First-principles data

| Compound | Symmetry | Case | Functional | Remark | Wavenumber of the lowest-lying optical phonon at the Brillouin zone centre (negative if imaginary) [cm-1] |
|---|---|---|---|---|---|
| Ti2Fe4SnC | P4/mmm | at 5 GPa | SevenNet-l3i5 (machine-learned potential) | doubtful: it relaxed to a cell whose proportions differ from the given one's by over 8% | -308.1 |
| Ag<sub>2</sub>BiPO<sub>6</sub> | R3 | - | MACE-MPA-0 (machine-learned potential) | - | 52.24 |
| LiBiCl4 | C2/m | - | PET-MAD-S 1.6+D3(BJ) (machine-learned potential) | - | 64.78 |
| Li<sub>2</sub>CdSrH<sub>6</sub> | P4/mmm | - | PET-OMat-S (machine-learned potential) | - | -173.5 |
| MgCd<sub>2</sub>SeTe<sub>2</sub> | Cm | -1.5% uniaxial strain along [010] | PBEsol | - | 35.80 |
| TiPtS<sub>4</sub> | P2/m | - | PET-MAD-S 1.6+D3(BJ) (machine-learned potential) | - | -131.6 |
| InGaPSb | Pmm2 | -2.4% biaxial strain in the (001) plane | PET-OMAD-S+D3(BJ) (machine-learned potential) | - | 47.44 |
| zinc-blende HfC | F-43m | +2.4% uniaxial strain along [111] | SevenNet-l3i5+D3(BJ) (machine-learned potential) | - | 475.9 |
| CdHg<sub>2</sub>Zn<sub>2</sub>Te<sub>5</sub> | Imm2 | +2.25% uniaxial strain along [100] | r2SCAN | - | 15.95 |
| In2GaAs3 | I-4m2 | - | PET-OMat-S (machine-learned potential) | - | 50.40 |
| As2Se3 | C2/m | on the lattice of As2Te3 | r²SCAN+D3(BJ) | - | -56.05 |
| SrAg<sub>2</sub>Si<sub>2</sub> | I4/mmm | +2% biaxial strain in the (001) plane | PET-OMAD-S (machine-learned potential) | - | 76.30 |
| ScBi<sub>2</sub>AlO<sub>6</sub> | P-6m2 | - | PBE | - | 44.65 |
| rock-salt LiCl | Fm-3m | +2% uniaxial strain along [111], other dimensions held | PBE | - | 161.8 |
| Zn<sub>3</sub>S<sub>2</sub>Se | P3m1 | at 6 GPa | PBEsol | - | 47.88 |
| Pb<sub>2</sub>YNbO<sub>6</sub> | Fm-3m | - | r2SCAN | - | -193.9 |
| CuPt-ordered Ga<sub>0.5</sub>Al<sub>0.5</sub>As | R3m | +3% uniaxial strain along [0001] | CHGNet 0.3.0 (machine-learned potential) | - | 36.38 |
| BaSrZrSnO<sub>6</sub> | Pmmm | - | rVV10+U | - | -91.56 |
| PbZn<sub>4</sub>Se<sub>5</sub> | I4/mmm | - | MACE-MPA-0 (machine-learned potential) | - | -93.44 |
| GeSi<sub>5</sub> | P3m1 | +1.5% biaxial strain in the (0001) plane | optB88-vdW | - | 87.43 |
| Pt<sub>3</sub>Zn<sub>3</sub>In<sub>2</sub> | Pmm2 | - | PET-OMAD-S (machine-learned potential) | - | -27.26 |
| BaCaZr<sub>2</sub>O<sub>6</sub> | P4/mmm | - | MACE-MPA-0 (machine-learned potential) | - | -140.4 |
| 2H-Ag | - | - | r2SCAN | - | 68.93 |
| hexagonal diamond Si | P6<sub>3</sub>/mmc | +1.2% biaxial strain in the (0001) plane | LDA | - | 95.23 |